PBEsol run on Ti3SiO (space group Cmcm) finished: cell volume per atom = 12.7 Å³/atom
PBEsol run on Ta3VRh2 (space group Fmm2) finished: cell volume per atom = 16.1 Å³/atom
PBEsol run on BeZnSeTe (space group R3m) finished: cell volume per atom = 22.2 Å³/atom
GFN1-xTB (tight binding) run on NiAs-type AlP (space group P63/mmc) finished: cell volume per atom = 17.5 Å³/atom
r²SCAN run on CsLiCdSe2 (space group P2/m) finished: cell volume per atom = 29.0 Å³/atom
r²SCAN+rVV10 run on AgCuSe6 (space group C2/m) finished: cell volume per atom = 24.4 Å³/atom
EAM (force field) run on AgCu7 (space group P-6m2) finished: cell volume per atom = 13.8 Å³/atom
BEEF-vdW run on WMo2TiSe8 (space group P3m1), +3.6% uniaxial strain parallel to [11-20] finished: cell volume per atom = 23.2 Å³/atom